r2SCAN run on α-PbO2-type SnO2 (Pbcn), (100) surface, 4.7 Å film finished: electron affinity = 6.39 eV [observed: SnO2 (P42/mnm): electron affinity 4.9 eV]